ordered Ge$_{1.5}$Si$_{1.5}$C$_{4}$ in R3m, As-on-Ge substitution (site 2 of 3), 16.7% As-doped by AM05 -> theoretical energy of the lowest unoccupied state relative to the highest occupied state 0.000 eV
Bi3 S6 Sc1 in P2$_{1}$/m by HSE06 -> theoretical widest gap in the density of states around E$_{F}$ 1.604 eV, theoretical energy of the lowest unoccupied state relative to the highest occupied state 1.604 eV
tetragonal scheelite BiVO$_{4}$, Ni-on-Bi substitution, 1 in every 4 substituted by PBEsol+DMFT -> largest long-lived d-shell local moment in the paramagnetic state 1.841 μ_B, largest unscreened (instantaneous) d-shell local moment 1.887 μ_B
h-W$_{2}$N$_{3}$, sheet, 3-layer by r2SCAN+rVV10 -> DOS near E$_{F}$ (about ±0.2 eV) 0.358 states/eV per atom
PdZrAs2 in P4/nmm, (100) surface, 7.7 Å film by optB88-vdW (remark: doubtful: it includes the strain energy of another functional's geometry) -> γ$_{surf}$ 1.33 J m⁻²
Al1 Na1 Se2 in I-42d, (1 1 0) face, 9.4-Å-thick slab by revTPSS -> VBM depth below vacuum 5.64 eV
Bi1 Se2 in C2/m, sheet, layer count 1 by rVV10 -> theoretical minimum direct band gap 1.127 eV
Ac4Cu2Ag2O4SeS3 in Fmm2 by HSE06 -> theoretical E$_{g}$ 2.37 eV
Ag2 Al1 B1 O4 in I-4, (1 0 0) face, 9.6-Å-thick slab by HSE12s -> theoretical minimum direct band gap 2.932 eV
Au1 In1 La1 Sr1 in F-43m, Ba-on-La substitution, 1 in every 8 substituted by PET-OMat-S (machine-learned potential) -> substitution energy 0.26 eV
Co3 Ru3 Ta2 in P-4m2, Fe-on-Co substitution (next to 4 Co, 4 Ru and 4 Ta), 1 in every 12 substituted by PBEsol -> substitution energy 0.23 eV
PbS in P21/m, (010) surface, 4.0 Å film by PBEsol -> electron affinity 3.17 eV; vs lab value: PbS (Fm-3m): electron affinity = 4.6 eV (300 K)
Ga1 Sc3 Zn2 in P-3m1, neutral Zn antisite on the Ga site, pure-element reservoirs, 36-atom supercell by PET-OMAD-S (machine-learned potential) -> defect formation enthalpy ΔH$_{f}$ 0.65 eV
Sr4IrPd in C2/c by r2SCAN -> atomic volume 32.7 A^3/atom
Nb1 S1 in P-3m1, Na-on-Nb substitution, 1 in every 18 substituted by HSE06 -> DOS near E$_{F}$ (about ±0.4 eV) 0.451 states/eV per atom
Co1 Hf1 In1 Ir1 in Imm2 by HISS -> atomic volume 16.4 A^3/atom
Ge1 Pd1 Y2 in P2$_{1}$/m, (0 1 0) face, 12.8-Å-thick slab by LDA -> DOS near E$_{F}$ (about ±0.2 eV) 0.466 states/eV per atom
V2Fe in P-3m1, (11-20) surface, 8.1 Å film by r2SCAN -> DOS near E$_{F}$ (about ±0.2 eV) 0.948 states/eV per atom
Cd4 O2 Se1 Te1 in I-4 by MACE-MPA-0 (machine-learned potential) -> aggregate shear-wave velocity V$_{S}$ 1.567 km/s, Θ$_{D}$ (elastic) 184.1 K
La2TaNbO8 in P2 by DD-r2SCANH -> theoretical widest gap in the density of states around E$_{F}$ 5.763 eV, theoretical energy of the lowest unoccupied state relative to the highest occupied state 5.763 eV
perovskite SrHfS$_{3}$ in Pnma by HSE06 -> formation energy -2.00 eV/atom
In4AlAs4Bi in Cm by B1WC (remark: doubtful) -> theoretical E$_{g}$ 0.48 eV
Mo3 Re1 S4 Se4 in P3m1 by optB88-vdW -> DOS near E$_{F}$ (about ±0.4 eV) 0.345 states/eV per atom
Co2 Nb1 V1 in P4/mmm, Ni-on-Co substitution, 1 in every 16 substituted by MACE-MPA-0 (machine-learned potential) -> substitution energy 0.01 eV
Tl2PtCl4Br2 in I4/mmm, Bi substituting for Pt, 1 in 4 by r2SCAN+rVV10 (remark: doubtful: it includes the strain energy of another functional's geometry) -> substitution energy -0.60 eV
As1 Li2 Na1 O4 in Pmn2$_{1}$, (0 1 0) face, 10.4-Å-thick slab by PBEsol -> VBM depth below vacuum 6.24 eV
Hf2S2TeSe, sheet by MS2 -> electron affinity 4.95 eV
Nb6WRh in I4/mmm, (100) surface, 6.8 Å film by r2SCAN+SOC -> DOS near E$_{F}$ (about ±0.2 eV) 1.024 states/eV per atom
Ti3InS6 in R-3, neutral Ti vacancy (site 1 of 2), 40-atom cell, from the pure elements by PBEsol -> defect formation enthalpy ΔH$_{f}$ 5.26 eV
Cd2Zn3Te5 in Cm by LDA -> theoretical widest gap in the density of states around E$_{F}$ 0.789 eV, theoretical energy of the lowest unoccupied state relative to the highest occupied state 0.789 eV; vs lab value: Cd0.4Zn0.6Te (alloy, zinc blende, F-43m): optical gap = 1.7 eV (film, direct; thermally evaporated, annealed at 400 C in Ar, UV-VIS-NIR spectroscopy)
Co1 In1 Rh1 Sc1 in F-43m by PBEsol+DMFT -> theoretical E$_{g}$ 0.00 eV
Sc3FeIn3Ge2 in P-62m by PET-OMat-S (machine-learned potential) (remark: without LO-TO splitting) -> highest-frequency Γ mode without LO–TO splitting 250 cm⁻¹